Simulation summary

Ho2 Nb3 Si4 in P2₁/c, (100)-oriented surface by r2SCAN meta-GGA (remark: on (100), next to Ho, Nb and Si, at a higher saddle than the lowest, with the bond at 1.73 Å) → r²SCAN transition state energy for dissociative chemisorption of N₂ 0.103 eV
AlB2-type HfB₂ in P6/mmm, (10-11)-oriented surface by r2SCAN meta-GGA (remark: on (10−11), next to B and Hf, at a higher saddle than the lowest, with the bond at 1.29 Å) → r²SCAN transition state energy for dissociative chemisorption of N₂ 0.233 eV
Zr4BN3 in Pm-3m, (100) surface by r2SCAN meta-GGA (remark: on the Zr2BN side of (100), next to B and Zr, at a higher saddle than the lowest, with the bond at 1.27 Å) → r²SCAN transition state energy for dissociative chemisorption of N₂ 0.958 eV
Y4Fe3Al16 in P4/mmm, (001) surface by r2SCAN meta-GGA (remark: on the YAl side of (001), next to Al and Y, at a higher saddle than the lowest, with the bond at 1.20 Å) → r²SCAN transition state energy for dissociative chemisorption of N₂ 0.124 eV
In3 O1 Y6 in Cmc2₁, (001)-oriented surface by r2SCAN meta-GGA (remark: on the In side of (001), next to Y, at a higher saddle than the lowest, with the bond at 1.44 Å) → r²SCAN transition state energy for dissociative chemisorption of N₂ -2.238 eV
La5CS4 in I4/m, (001) surface by r2SCAN meta-GGA (remark: on (001), next to La, at a higher saddle than the lowest, with the bond at 1.18 Å) → r²SCAN transition state energy for dissociative chemisorption of N₂ -0.14 eV
Y6In3O2 in I4/mmm, (001) surface by r2SCAN meta-GGA (remark: on (001), next to In and Y, at a higher saddle than the lowest, with the bond at 1.29 Å) → r²SCAN transition state energy for dissociative chemisorption of N₂ 0.347 eV